{"formula": "B1 magnesium oxide", "case": "complex formed by a vacant oxygen site and a nitrogen-on-oxygen substitution, charge +1, atom: Mg with 4 O at 1.98 to 2.13 Å and 1 N at 2.03 Å, 2.0 Å from the defect", "xc": "r2SCAN ΔSCF", "remark": "such values missed their lab check, which had only other elements; the frozen core may make Mg's shifts 10 to 20% too large", "Mg 2p core-level shift (CLS) referenced to the ideal bulk crystal [eV]": -0.06, "Mg 2p BE shift due to initial-state effects, relative to the perfect lattice [eV]": 0.11, "final-state term of the Mg 2p CLS (referenced to the defect-free bulk) [eV]": -0.17}